DFT results

r²SCAN+rVV10 with HSE06 band edges run on BaYAgTe3 in Cmcm, K on Ba's site finished: transition level above valence band (0/-1) = 0.02 eV, transition level below conduction band (0/-1) = 1.34 eV
hybrid DFT (HSE06) run on scheelite LuNbO4 in I41/a, No. 88, interstitial H (remark: further charges may be stable) finished: transition level above valence band (+1/-1) = 4.15 eV, transition level below conduction band (+1/-1) = 1.20 eV
r²SCAN with HSE06 band edges run on MgPdPt2O6 in Cmmm, Pd on Mg's site finished: transition level above valence band (+1/0) = 0.80 eV, transition level below conduction band (+1/0) = 1.37 eV, transition level above valence band (0/-1) = 1.81 eV, transition level below conduction band (0/-1) = 0.35 eV
DD-RSH-CAM run on AgCuGaInTe4 in I-4, No. 82, Mg at the Ga position finished: transition level above valence band (0/-1) = 0.03 eV, transition level below conduction band (0/-1) = 1.37 eV
r²SCAN+rVV10 with HSE06 band edges run on Cu3S8Ta2Tl3 in C2, No. 5, Tl-on-Cu antisite, 4c (0.13, 0.25, 0.68) (remark: further charges may be stable) finished: transition level above valence band (+2/0) = 0.36 eV, transition level below conduction band (+2/0) = 2.26 eV
r²SCAN with HSE06 band edges run on Hf2N2S in Immm, No. 71, interstitial S (remark: further charges may be stable) finished: transition level above valence band (0/-2) = 1.98 eV, transition level below conduction band (0/-2) = 1.22 eV
r²SCAN with HSE06 band edges run on MgO4Se in Pnma, No. 62, Li at the Mg position finished: transition level above valence band (0/-1) = 1.76 eV, transition level below conduction band (0/-1) = 3.86 eV
r²SCAN with HSE06 band edges run on Al3GaO6 in R-3, No. 148, vacancy on the Al sublattice, 6c (0, 0, 0.43) finished: transition level above valence band (-2/-3) = 3.25 eV, transition level below conduction band (-2/-3) = 3.63 eV